- polar Pca2₁ phase of ZrO2 with 6.25 cat.% Ge, (001) film at +1% biaxial strain, one quasi-random Zr30Ge2O64 cell, uniform polarization reversal with the polar and spacer layers swapping roles: r2SCAN+rVV10 (remark: this method missed its lab check; real films switch at far lower fields) forward intrinsic coercive field (maximum-slope estimate from the switching path) 5.2 MV/cm, backward-switching intrinsic E_c, from the steepest gradient of the energy–polarization path 6.3 MV/cm
- Ir (#225), in shear on (001) along [100], other stresses relaxed: r2SCAN meta-GGA (remark: past the first instability in r2SCAN) volumetric strain at a shear strain of 12.2% 1.5 %, volumetric strain at a shear strain of 14% 1.9 %, volumetric strain at a shear strain of 15.8% 2.3 %, volumetric strain at a shear strain of 17.5% 2.7 %
- hcp Ru: r2SCAN+rVV10 change in equilibrium volume relative to rev-vdW-DF2 -1.6 %
- aqueous-phase ligand substitution [Zn(H2O)6]²⁺ + C3H3N2⁻ → [Zn(C3H4N2)(OH)(H2O)3]⁺ + 2 H2O, ligand, in any protonation state: pyrazole: ωB97M-V/C-PCM//B3LYP-D4 with no outer waters (remark: the same calculation in ωB97M-V/SMD missed its lab check) log stability constant (log₁₀ K) at 25 °C 14.6
- clean Si0.5Ge0.5(001) 2x1, reaction SiH4(g) → SiH3* + H* (dissociative adsorption) at the two atoms of one dimer (bare Si and bare Si), 2.46 nm² cell: transition-state theory on r2SCAN+rVV10 (remark: this method missed its lab check on barriers; one random arrangement of the alloy) log10 of the surface reaction rate constant in s⁻¹, starting from the adsorbed state, at 800 °C 10.4, log10 of the surface reaction rate constant in s⁻¹, starting from the adsorbed state, at 1000 °C 10.7
- Rh (#225), unsupported nanowire of diameter 0.64 nm with its axis along [100], made, 9 atoms per repeat, 300 K, current along the wire: PBEsol on rescaled r2SCAN geometries (remark: not checked against measurements; functionals differ widely on its moments; very sensitive to the Fermi level) ballistic conductance G_b 2.47 G₀, Sharvin conductance per unit area 0.595 ×10¹⁵ S/m², per-area ballistic conductance ratio (G/A)/(G/A)_bulk 0.248, σ/σ_bulk in the constant relaxation time approximation with τ = τ_bulk 0.0495
- amorphous sp²-BN, one NH3 molecule, at one cell's lowest site, centred 2.39 Å from the nearest atom of the undisturbed glass, closest contact N to B 1.55 Å: rev-vdW-DF2 on r2SCAN+rVV10 geometries (remark: not checked against measurements; the glass is a bond-switching model; bonds of the glass change; for the intact gas, which may also react with the glass; counted from a lower form of the glass) solution energy (relative to the free gas, negative if bound) -3.20 eV
- α-cristobalite SiO2(101) with 4.9 single silanols per nm², Br atom (bonded to Al) of intact adsorbed AlBr3, coverage 0.61 per nm²: r2SCAN on r2SCAN+rVV10 geometries initial-state Bader charge of Br (no core hole) -0.77 e, Bader charge on core-ionised Br, counting the hole's positive charge 0.06 e, ΔN_Bader of the adsorbate (core-hole state minus ground state, overestimates charge transfer) 0.06
- reaction C2H2* + O* → CHC* + OH* on the Cu(111) surface: optB88-vdW//rev-vdW-DF2 (remark: not checked against measurements) reaction energy at infinite separation of the adsorbed species 0.07 eV
- amorphous InGaZnO4 of low density (5.53 g/cm³), O atom (neighbours Zn at 2.05 Å (which has 4 O), In at 2.06 Å (5 O), In at 2.10 Å (4 O), Zn at 2.16 Å (5 O); 3.43 Å from the defect) at an O vacancy holding one H (charge 0; as H on metal; the missing O was bonded to 2 In and 1 Ga; nearest metals In at 1.9 Å, Ga at 2.0 Å, In at 2.2 Å, Zn at 3.9 Å and Zn at 3.9 Å): r2SCAN meta-GGA (remark: not checked against measurements; a learned potential made the glass; this form is never the stable one in HSE06) isotropic ¹⁷O hyperfine constant a_iso -44.6 MHz, principal ¹⁷O HFCC (smallest in magnitude) -33.5 MHz, ¹⁷O HFC tensor principal value of intermediate magnitude -33.6 MHz, ¹⁷O hyperfine principal value (largest in magnitude) -66.6 MHz
- B-substituted wurtzite GaN (8.33% cation-site substitution), (0001) film at +3% biaxial strain, one quasi-random Ga44B4N48 cell, lowest unconstrained path found for polarization reversal in 48 formula units: HSE06 on r2SCAN+rVV10 geometries (remark: not checked against measurements) energy barrier for polarization reversal 92.6 meV per formula unit
- amorphous In-Ga-Zn oxide (In:Ga:Zn = 3:2:1), In atom (with a share of the trapped electrons; neighbours O at 2.09, 2.12, 2.15 and 2.50 Å; nearest metal In at 2.92 Å; 3.59 Å from the defect) at interstitial H (charge -1; as a hydroxyl; nearest metals Ga at 2.4 Å, In at 2.8 Å, In at 2.9 Å, In at 3.1 Å and Ga at 3.1 Å): r2SCAN ΔSCF (remark: not checked against measurements; a learned potential made the glass; metals trap two of the electrons, and in HSE06 such forms are almost never as stable as charge +1; includes a lasting rearrangement of the glass; without the cell's charged background, about 0.2 eV higher per unit of positive charge) In 3d binding energy relative to the average for indium in the defect-free film -0.75 eV
- layer of adsorbed AlF on aluminum-terminated Al3Ta (110), 1.4 nm² cell: r2SCAN+rVV10//rev-vdW-DF2 (remark: not checked against measurements; at best metastable in rev-vdW-DF2) mean adsorption energy per adsorbate at 8.6 per nm² (negative values mean binding) -2.28 eV, mean adsorption energy per adsorbate at 12.9 per nm² (negative values mean binding) -2.22 eV
- bare bixbyite In2O3(111), C atom (in C5H7O2; bonded to 3 H and C; one of 2 alike) of reacted acetylacetone (enol) (split into C5H7O2 (on In) and H (on O)), coverage 0.56 per nm²: PBEsol ΔSCF on r2SCAN+rVV10 geometries (remark: not checked against measurements; other products may be lower) C 1s XPS chemical shift vs. C bonded to 3 H and one C (1.49 Å bond to its heavy neighbor) in gaseous acetylacetone -1.01 eV
- isolated system of one neutral cesium atom and one neutral lead atom, lowest electronic state found: scalar-relativistic r2SCAN energy of the next electron configuration found above the lowest at 0.7 Å separation 0.12 eV, energy of the next electron configuration found above the lowest at 0.8 Å separation 0.25 eV, energy of the next electron configuration found above the lowest at 0.9 Å separation 0.08 eV, energy of the next electron configuration found above the lowest at 1 Å separation 0.13 eV, energy of the next electron configuration found above the lowest at 1.1 Å separation 0.81 eV, energy of the next electron configuration found above the lowest at 2.2 Å separation 0.97 eV
- gas-phase dissociative electron attachment e⁻ + Mg(OMe) → Mg + OCH3⁻: B2GP-PLYP-D3(BJ)//ωB97X-D3(BJ) (remark: not checked against measurements) thermochemical threshold at 0 K 1.05 eV
- β-ZrF4(100), reaction ZrCl* + 3 F* → Zr vacancy + ZrF3Cl(g) at a top Zr atom (originally bonded to 6 F), 1.54 nm² cell: r2SCAN+rVV10 (remark: not checked against measurements) energy cost of releasing the etch product from the surface into the gas phase 3.39 eV
- t-HfO2 (110) slab in vacuum (P42/nmc, 6 cation layers), indexed on a 3.6 × 3.6 × 5.2 Å cell, with 2 HCl taken up on each face per 26 Å² cell: r2SCAN+rVV10 (remark: not checked against measurements; it may have no barrier to the lower form; only metastable) magnitude of the in-plane cation–anion polar displacement at the film center 0.049 Å, size of the out-of-plane polar shift between the cation and anion sublattices in the middle of the film 0.000 Å
- the gas-phase dissociation GeCp(OH)⁺ (rearranged) → GeCp⁺ + OH: ωB97M-V//ωB97X-D3(BJ) (remark: not checked against measurements) dissociation energy (T = 0 K) 1.11 eV
- otherwise H-terminated Si(001)-2×1, band of the Ge-H stretch of GeH bonded to Ge and two Si (one mode per cell) at the reacting site after the step NH3(g) → NH2* + H* (at the two atoms of one dimer (bare Ge and bare Ge)), 2.4 nm² cell: DFT (PBEsol) (remark: not checked against measurements; the product may have lower forms; rough, from few k-points) I_IR per cell (in-plane, x + y) 48 km/mol
- GaN(10-10) with adsorbed NH2 (one per top Ga) and H (one per top N), reaction N-GaMe2* + NH3 → N-GaMe(NH2)* + CH4 (co-reactant's ligand exchange; following N-H* + GaMe3 → N-GaMe2* + CH4; the grafted Ga is bonded to one N and one NH2 of the surface), 0.99 nm² cell: RPBE//r2SCAN+rVV10 (remark: r2SCAN+rVV10 missed its lab check on barriers) energy barrier measured from the adsorbed state 2.03 eV, energy of the transition state above the separated reactants 1.95 eV, E_b,rev referenced to the adsorbed products 2.31 eV
- AlI(a) → Al(a) + I(a) dissociation step on the Mo(110) facet: optB88-vdW//rev-vdW-DF2 (remark: the same calculation in rev-vdW-DF2 missed its lab check) reaction barrier measured from the adsorbed reactant 0.00 eV, transition-state energy relative to the gas-phase reactant -3.07 eV
- dipolar dissociation (DD) channel e⁻ + TiO(OH) → [OH]⁻ + [TiO]⁺ + e⁻ (gas phase): CCSD(T)//ωB97X-D3(BJ) (remark: not checked against measurements; some of this molecule's thresholds have a large triples correction) thermochemical threshold at 0 K 9.77 eV
- amorphous Ta2O5 with 4.7 OH/nm², reaction O-H* + MoO2Cl2 → O-MoOCl2(OH)* at a full inhibitor layer of butylphosphonic acid (bound by BuPO3H2 + OH* → PC4H10O3* + H2O; 4.7 per nm²), less one molecule per cell,, 1.27 nm² cell: r2SCAN+rVV10 (remark: not checked against measurements; a surface atom is drawn up, over an unknown barrier; one patch of a glass that a learned potential made; the reference layer relaxed to a lower form; the slab has a lower form) reaction energy from the separated reactants to the adsorbed products -0.04 eV